Simulation summary

1. (10-2) potassium hydrogen oxalate surface (#14), top layer O, then C: r2SCAN+rVV10 occupied surface-state energy relative to the VBM 0.56 eV, direction-averaged surface stress (tensile positive) -0.1 N/m
2. chalcopyrite MgSnP₂, hydrogen at an interstitial site, at the allowed chemical potentials that minimize its formation energy: r2SCAN with HSE06 band edges formation energy ΔE_f with the Fermi level at the center of the bandgap 1.41 eV
3. BaMo₀.₂Zr₀.₈(PO₄)₂ (#12), configurationally random alloy: r2SCAN+U mixing enthalpy ΔH_mix 0.9 meV/atom, solid-solution interaction parameter W 0.069 eV per shared site, calculated density 3.90 g/cm^3, (V − V_Vegard)/V_Vegard 0.1 %
4. C₄H₅AgN₂ (#14), missing hydrogen atom, Wyckoff 4e, x = 0.16, y = 0.48, z = 0.11, equilibrated with the competing phases the compound would decompose into: r2SCAN+rVV10 with HSE06 band edges formation energy ΔE_f with the Fermi level at the center of the bandgap 1.18 eV
5. Ag1 Cu1 Hg1 S4 Si1 (#82), missing sulfur atom, at the allowed chemical potentials that minimize its formation energy: r2SCAN with HSE06 band edges (remark: further charges may be stable) formation energy ΔE_f with the Fermi level at the center of the bandgap 1.27 eV
6. Cu2 Ge1 Se4 Sr1 (#40), copper on the strontium site: r2SCAN with HSE06 band edges transition level ε(-1/0) measured from the VBM 0.09 eV, transition level ε(-1/0) measured down from the CBM 1.61 eV
7. Eu2Co(SO4)2(TeO3)2 (P-1): r2SCAN+U NN S–O separation 1.47 Å, NN Te–O separation 1.88 Å, NN Co–O separation 1.99 Å, NN Eu–O separation 2.37 Å
8. (110) Co1 Fe5 surface (#65), top layer half a plane of Fe, then Fe, Fe and Co: r2SCAN direction-averaged surface stress (tensile positive) 2.4 N/m
9. rhombohedral aluminum carbide (#166), beryllium-for-aluminum substitution, 6c site (0, 0, 0.29): HSE06 transition level ε(-1/0) measured from the VBM 0.09 eV, transition level ε(-1/0) measured down from the CBM 2.07 eV
10. zinc-blende AlAs (F-43m), Si on Al's site: HSE06 (remark: shallow levels aren't counted) energetically favoured charge state throughout the gap 1 e
11. (001) As2 Ba1 In2 surface (#10), top layer In, then As, from the bulk band edges: HSE06 ionization potential 3.50 eV
12. Mg3 S1 Se2 (#9), nitrogen-for-selenium substitution, at (0.38, 0.25, 0.63), Wyckoff 4a: r2SCAN+rVV10 with HSE06 band edges photoluminescence linewidth at 300 K for recombination of a conduction-band electron with the defect in charge state 0 0.47 eV